Simulation summary

crystal & space group & case & method & remark & result \\
\hline
diamond-cubic Ge & - & Sn_Ge–Li_i pair, at the measured lattice, charge +1, C2v symmetry, local vibrational mode: the 3rd highest of 3 & r²SCAN & - & mode kinetic energy fraction on the defect Li 0.77; mode KE fraction on one Ge at 2.56 Å from defect Li (higher of 2 values) 0.08; kinetic energy fraction of the mode localized on the smaller contributor of the 2 Ge neighbors at 2.56 Å from the defect Li 0.07; angle between ⟨110⟩ and the displacement of the defect Li atom 4 ° \\
antipolar Pbca phase of Hf0.5Zr0.5O2 with 6.25% Sn substitution on the cation sublattice & - & ε_xx = ε_yy = -2% referred to the polar phase's (001) plane, this phase's own lowest-energy orientation, one SQS realization, Hf15Zr15Sn2O64 & r²SCAN+rVV10 & - & cell volume divided by the number of cation sites 33.30 Å³; σ_∥ (mean in-plane stress, tensile positive) 0.7 GPa \\
α-cristobalite SiO2(101) surface with 4.9 single silanol groups per nm² & - & Sb atom (in C4H12N2Sb; bonded to 2 N, and to O of the surface) of the adsorbed product of the step O-H* + Sb(NMe2)3 → O-Sb(NMe2)2* + HNMe2, surface coverage 0.61 nm⁻² & r²SCAN ΔSCF on r²SCAN+rVV10 geometries & not checked against measurements; the product may have lower forms & initial-state part of the Sb 3d5/2 shift (relative to Sb bonded to 3 N in gaseous Sb(NMe2)3) 1.41 eV \\
product complex of the gas-phase protolysis Mo(N(CH3)2)4 + N2H4 → Mo(N(CH3)2)3(NH2NH) + HN(CH3)2 & - & singlet spin state & ωB97X-D3(BJ) & - & scissile Mo–N bond distance 2.44 Å; molybdenum-nitrogen bond order from Mayer analysis for the bond that the reaction breaks 0.26; scissile H–N bond distance 2.37 Å; hydrogen-nitrogen bond order from Mayer analysis for the bond that the reaction breaks 0.00; Mo–N distance (bond formed in the reaction) 1.96 Å; Mayer bond index of the Mo-N bond that the reaction creates 1.04 \\
near-interface Hf-O bond (regular, non-defective) in the HfO2/Ge(001) stack & - & 1.8 Å into the amorphous HfO2 from interface 1, the upper (001) face of Ge against HfO2, total charge 0, reaction: Hf-O + H2 → Hf-H + H-O & RPBE & one path at one site in one model; an end point may not be fully relaxed; not checked against measurements & initial-state energy, E_IS, with the lone neutral site and H2 in the gas phase as the energy zero 0.63 eV; energy change from the isolated neutral site and gaseous H2 to the final state 1.55 eV \\
cubic NbC & Fm-3m, no. 225 & bound Cl–vacancy pair, with the vacancy on the C site, & PBEsol on rescaled r²SCAN geometries & not checked against measurements; the small cell strains the interstitial, raising its energy & log10 of the vacancy concentration per host atom required to trap 50% of the Cl at 100 °C -62.4; log10 of the vacancy concentration per host atom required to trap 50% of the Cl at 400 °C -34.1; log10 of the vacancy concentration per host atom required to trap 50% of the Cl at 800 °C -20.9 \\
non-crystalline In-Ga oxide of metal composition In:Ga = 1:2 & - & O atom (neighbours Ga at 1.80 Å (which has 4 O), Ga at 1.86 Å (5 O), In at 2.33 Å (6 O); 2.6 Å from the defect) at an O vacancy (charge 0; the missing O was bonded to 3 Ga; nearest metals Ga at 1.6 Å, Ga at 2.0 Å, Ga at 2.1 Å, In at 3.3 Å and Ga at 3.4 Å), broadened by 1 eV, energy scale aligned to the experimental peak of ZnO & LAK with a full core hole on r²SCAN geometries & not checked against measurements; a learned potential made the glass; includes a lasting rearrangement of the glass & X-ray absorption cross-section σ at O K-edge peak 1 of 2 0.87 Mb; maximum cross-section σ_max of O K-edge absorption peak 2 of 2 0.80 Mb \\
monoclinic BiSbTe3 & P2/m, no. 10 & point defect P_Bi, ordered compound, μ_i set to the pure elements & HSE06 & an unsure finite-size correction; not checked against measurements & defect formation energy E^f for a mid-gap Fermi level 1.18 eV; preferred defect charge q with the electron chemical potential at mid-gap 0.00 e; formation energy E_f of the defect with charge 0 for a Fermi level at the top of the valence band 1.18 eV \\
orthorhombic IrSi & Pnma, no. 62 & point defect Na_Ir & optB86b-vdW on r²SCAN geometries & not checked against measurements & heat of solution of sodium (references: bulk Na and bulk Ir) 2.14 eV \\
tetragonal MoSi2 & I4/mmm, no. 139 & point defect Sc_Mo, Δμ_i ≤ 0 and vacancy E_f ≥ 0 as the only bounds on the rich limits, no limits from other compounds & RPBE on r²SCAN geometries & not checked against measurements; may not be converged with the cell's size & Sc impurity formation energy in the Mo-rich limit, referenced to bulk Sc 1.66 eV; Sc impurity formation energy in the Si-rich limit, referenced to bulk Sc 0.28 eV \\
the gas-phase oxidative addition IrCl(CO)2 + H2O → IrH(OH)Cl(CO)2 & - & - & ωB97M-V//ωB97X-D3(BJ) & this method missed its lab check on transition metals' reaction enthalpies & reaction free energy ΔG at 100 °C and 1 bar 13.7 kJ mol⁻¹ \\
the gas-phase dissociative electron attachment e⁻ + Co(CF3)(CO)4 → Co(CO)4⁻ + CF3 & - & - & r²SCAN-D4//ωB97X-D3(BJ) & not checked against measurements; the double hybrid and the other functionals disagree & E_th (thermochemical, 0 K) -0.95 eV \\
monoclinic Ga2O3 & - & point defect K_Ga, charge -1, spin 1/2, on the Ga site with 6 O at a mean 2.00 Å, about C1 symmetry, nucleus: Ga with 4 O at 1.81 to 1.91 Å, 1.91 Å from the atom with the most spin & r²SCAN on HSE06 geometries & this charge is never the stable one; the isotropic part lacks core polarization; in a test radical the isotropic part was over 25% off the all-electron value & gallium-69 contact hyperfine constant -73.1 MHz; b(⁶⁹Ga) (axial hf term, A∥ = a + 2b) 1.58 MHz \\
Sc/Mo co-substituted Pca2₁ HfO2 (Sc on 6.25% of cation sites, Mo on 3.12% of cation sites) & - & zero stress, single Hf29Sc2MoO64 SQS cell, homogeneous polarization switching with polar and spacer layers interchanged & PBEsol & the same calculation in r2SCAN+rVV10 missed its lab check; another path to the same state is lower; real films switch at far lower fields & intrinsic coercive field for forward switching, from the steepest slope of the energy path 15.0 MV/cm; theoretical intrinsic coercivity from the steepest slope of the polarization-reversal path, backward 14.2 MV/cm \\
Si–O bond-breaking reaction of the SiO2 model cluster Si(OSiH3)(OH)F-OSiH3 with HF and H3PO4 in water & - & 1 M pre-complexed etchant, +3 explicit H2O, associative route & ωB97M-V/SMD//B3LYP-D4 & this method missed its lab check; the change with temperature is unreliable & ΔG‡ at 80 °C (maximum rise in G from the reactants or any prior minimum) 49.8 kJ mol⁻¹; lg(k/s⁻¹) per bond from Eyring theory at 80 °C and c(preassociated etchant) = 1 mol/L 5.5; ΔG‡ at 160 °C (maximum rise in G from the reactants or any prior minimum) 67.4 kJ mol⁻¹; lg(k/s⁻¹) per bond from Eyring theory at 160 °C and c(preassociated etchant) = 1 mol/L 4.8 \\
splitting of chemisorbed CH3CHCHC(CH3)O into adsorbed CH3CCHC(CH3)O and a hydrogen adatom on Al-terminated Ni2Al3(10-11) & - & - & optB88-vdW//rev-vdW-DF2 & the same calculation in rev-vdW-DF2 missed its lab check & activation energy from the adsorbed reactant 1.56 eV; saddle-point energy with respect to the gaseous reactant -1.72 eV \\